DFT results

trinickel tellurate (Ni3TeO6) in R3, +2% biaxial (0001) strain at constant perpendicular cell length; SevenNet-0 (machine-learned potential); ΔE vs. the undeformed cell 8.337 meV/atom; average in-plane stress (σxx + σyy)/2 (tensile > 0) 6.038 GPa
ordered Ge0.5Si0.5O2 in Cmmm, under biaxial strain of +1.5% in the (001) plane; rigid-ion Morse (force field); ΔE vs. the undeformed cell 5.508 meV/atom; average in-plane stress (σxx + σyy)/2 (tensile > 0) 6.369 GPa
zirconium disulphide (ZrS2), free-standing 2D crystal, biaxially strained in plane by +0.75%; GFN1-xTB (tight binding); ΔE vs. the undeformed cell 0.934 meV/atom; average in-plane stress (tensile positive) 0.477 N/m
carbon (C), free-standing 2D crystal, biaxially strained in plane by -1%; CHGNet 0.3.0 (machine-learned potential); ΔE vs. the undeformed cell 6.257 meV/atom; average in-plane stress (tensile positive) -3.866 N/m
magnesium beryllium oxide (MgBeO2) in P3m1, +1.5% uniaxial deformation along [1-100], cell otherwise fixed; DFT (PBEsol); ΔE vs. the undeformed cell 1.155 meV/atom; uniaxial stress σ (positive in tension) 2.891 GPa
Zr3WGe3Si5 in P2, +4.5% shear deformation between [010] and [100]; CHGNet 0.3.0 (machine-learned potential); ΔE vs. the undeformed cell -7.265 meV/atom; shear stress σs 0.056 GPa
HfGeSi4N8 in Pm, +2.25% uniaxial strain along [010]; MACE-MPA-0 (machine-learned potential); ΔE vs. the undeformed cell 6.019 meV/atom; uniaxial stress σ (positive in tension) 7.080 GPa
magnesium zinc oxide (MgZn2O3) in I-4m2, under biaxial strain of +1.2% in the (001) plane; SevenNet-l3i5 (machine-learned potential); ΔE vs. the undeformed cell 1.045 meV/atom; average in-plane stress (σxx + σyy)/2 (tensile > 0) 1.114 GPa
iron cobalt nickel boride (FeCo2NiB2) in Cm, under biaxial strain of +2% in the (001) plane; PET-OMat-S (machine-learned potential); ΔE vs. the undeformed cell 8.595 meV/atom; average in-plane stress (σxx + σyy)/2 (tensile > 0) 7.578 GPa
chromium iron oxide (CrFe3O6) in R3, under biaxial strain of +2% in the (0001) plane; PET-OMat-S (machine-learned potential); ΔE vs. the undeformed cell 9.209 meV/atom; average in-plane stress (σxx + σyy)/2 (tensile > 0) 6.919 GPa
magnesium tin oxide (MgSn2O3), free-standing 2D crystal, uniaxial strain εxx = +1%, x ∥ shortest lattice vector; PET-OMAD-S (machine-learned potential); ΔE vs. the undeformed cell 0.878 meV/atom; uniaxial stress (tension positive) 0.753 N/m
Pd3CoSe2Te2 in P3m1, under biaxial strain of +1.2% in the (0001) plane; DFT (PBE); ΔE vs. the undeformed cell 2.172 meV/atom; average in-plane stress (σxx + σyy)/2 (tensile > 0) 1.531 GPa
WMoReS6, sheet, +1.2% uniaxial strain in its plane, at right angles to a shortest lattice vector; PET-OMat-S (machine-learned potential); ΔE vs. the undeformed cell 1.650 meV/atom; uniaxial stress (tension positive) 1.468 N/m
intermetallic PtNi3Al4 in P4/mmm, under biaxial strain of +1% in the (100) plane; PET-OMat-S (machine-learned potential); ΔE vs. the undeformed cell 0.937 meV/atom; average in-plane stress (σxx + σyy)/2 (tensile > 0) 1.168 GPa
cobalt nickel silicide (CoNi3Si4) in Pm, +3% uniaxial deformation along [010], cell otherwise fixed; CHGNet 0.3.0 (machine-learned potential) (remark: doubtful: it relaxed to a cell whose proportions differ from the given one's by over 8%); ΔE vs. the undeformed cell 6.464 meV/atom; uniaxial stress σ (positive in tension) 5.753 GPa
CoFe in Pm-3m, +2% uniaxial strain along [111]; MACE-MPA-0 (machine-learned potential); ΔE vs. the undeformed cell 4.940 meV/atom; uniaxial stress σ (positive in tension) 6.681 GPa
Ba2YInSe5 in Cmc21, +4.5% biaxial strain in the (001) plane, other dimensions held; DFT (r2SCAN) (remark: doubtful: two programs disagree under PBEsol); ΔE vs. the undeformed cell 29.87 meV/atom
antifluorite dilithium oxide, +3.6% biaxial (001) strain at constant perpendicular cell length; SevenNet-l3i5 (machine-learned potential); ΔE vs. the undeformed cell 13.43 meV/atom; average in-plane stress (σxx + σyy)/2 (tensile > 0) 6.667 GPa
GeSiN2O in Cm, under biaxial strain of -1.2% in the (001) plane; SCAN; ΔE vs. the undeformed cell 3.200 meV/atom; average in-plane stress (σxx + σyy)/2 (tensile > 0) -3.584 GPa
B2 PtAl in Pm-3m, +1.5% biaxial (001) strain at constant perpendicular cell length; MEAM (force field); ΔE vs. the undeformed cell 9.246 meV/atom; average in-plane stress (σxx + σyy)/2 (tensile > 0) 6.688 GPa
Li2Ni3SbO8 in R-3m, +3% biaxial strain in the (0001) plane; MACE-MPA-0 (machine-learned potential); ΔE vs. the undeformed cell 12.26 meV/atom; average in-plane stress (σxx + σyy)/2 (tensile > 0) 6.048 GPa
gallium mononitride (GaN), under biaxial strain of -1% in the (0001) plane; PET-MAD-S 1.6 (machine-learned potential); ΔE vs. the undeformed cell 3.200 meV/atom; average in-plane stress (σxx + σyy)/2 (tensile > 0) -4.500 GPa
2H-gallium monophosphide, +3% biaxial (0001) strain at constant perpendicular cell length; PET-OMat-S (machine-learned potential); ΔE vs. the undeformed cell 21.69 meV/atom; average in-plane stress (σxx + σyy)/2 (tensile > 0) 5.055 GPa
ordered Cd0.25Zn0.75O in P3m1, +1.5% biaxial (0001) strain at constant perpendicular cell length; DFT (PBEsol); ΔE vs. the undeformed cell 3.858 meV/atom; average in-plane stress (σxx + σyy)/2 (tensile > 0) 3.982 GPa